r2SCAN+U run on triclinic Ni9O10Zn (#2) (remark: without scattering by spins) finished: r2SCAN+U phonon thermal conductivity in the a direction at 300 K from Boltzmann transport theory = 21.13 W m-1 K-1, b-axis lattice thermal conductivity κl at T = 300 K from Boltzmann transport theory at the r²SCAN+U level = 22.29 W m-1 K-1, κph ∥ c (300 K, BTE, r2SCAN with Hubbard U) = 20.02 W m-1 K-1, largest principal value of the r2SCAN+U BTE lattice thermal conductivity tensor at 300 K = 22.33 W m-1 K-1, orientation-averaged κph at 300 K with all elements monoisotopic (Boltzmann transport, r2SCAN with a Hubbard U correction) = 21.59 W m-1 K-1
HSE run on orthorhombic NaO7V3 (#59) finished: cell volume per atom = 13.2 Å3/atom
HSE run on monoclinic O2Sc (#12) finished: calculated smallest direct gap = 5.46 eV
r2SCAN+rVV10 run on CaNi3Zn2 (Cmmm) finished: shear modulus G = 59 GPa, modulus of elasticity = 152 GPa
r2SCAN+U run on cubic GeNi2O4 (#227), temperature: 300, grain: 1 finished: Γ_4ph/Γ_total of heat-carrying phonons at 300 K (r2SCAN+U, BTE) = 3.2 %, mean free path at which the normalized cumulative κph reaches 0.5 at 300 K in r²SCAN+U BTE calculations = 182.5 nm
r²SCAN run on (100) orthorhombic Co2MgNi2Y surface (#44) finished: surface energy per unit area = 1.74 J m⁻²
Boltzmann equation in r2SCAN run on calcite-type VBO3 (R-3c) (remark: without scattering by spins) finished: r2SCAN anisotropy ratio (max/min) of the lattice thermal conductivity κL at 300 K = 1.03, smallest principal value of the lattice thermal conductivity tensor at 300 K calculated with the r²SCAN functional = 30.21 W m-1 K-1, mean κ_lat at T = 300 K obtained by solving the phonon Boltzmann equation with r2SCAN force constants = 30.88 W m-1 K-1
r²SCAN run on tetragonal GeNb4Ni (#124) finished: shear modulus G = 106 GPa, modulus of elasticity = 269 GPa
G0W0@r2SCAN run on FeSi2 (Cmce) finished: calculated smallest direct gap from G0W0 with spin-orbit coupling = 1.20 eV, calculated difference between the direct and fundamental band gaps (G0W0+SOC) = 0.01 eV
r2SCAN, from the Fermi surface run on rhombohedral InRh3Y2 (#166) finished: mean free-carrier plasma frequency ωpl = 3.78 eV
r²SCAN run on Gd3Cu3Sb4 (I-43d) finished: shear modulus G = 54 GPa, modulus of elasticity = 132 GPa
r2SCAN for the defects, against the other code's G0W0 band edges run on spinel Ga2O4Zn (#227) finished: n-type Fermi-level limit below the G₀W₀ conduction band edge = -0.41 eV
r²SCAN run on orthorhombic InNPr2 (#63) finished: calculated density = 7.25 g/cm³, energy above the convex hull of competing phases = 47 meV atom⁻¹, density of states at the Fermi level = 0.49 per eV per atom
GGA-PBEsol run on trigonal Ag3MgY2 (#164) finished: resistivity ρ at 300 K = 68.0 uOhm cm
r²SCAN run on tetragonal Al2Pt5Y (#139) finished: hyperbolic window width ΔE = 0.00 eV, CIELAB chroma C*ab = 3, color coordinate L* = 77, CIELAB a* = 0.00, CIELAB b* = -3, lowest principal plasma energy = 4.05 eV
r2SCAN0 run on trigonal Be2F8Rb3Tl (#164) finished: calculated smallest direct gap = 7.23 eV, calculated density = 4.23 g/cm³, energy above the convex hull of competing phases = 45 meV atom⁻¹